Sb2Ga3BP6 in Pmm2 by DFT-PBEsol => calculated electronic band gap 0.00 eV
laitakarite (Bi4Se3) in R-3m by rVV10 (remark: without LO-TO splitting) => highest phonon wavenumber at q = 0 (without LO–TO splitting) 153 cm⁻¹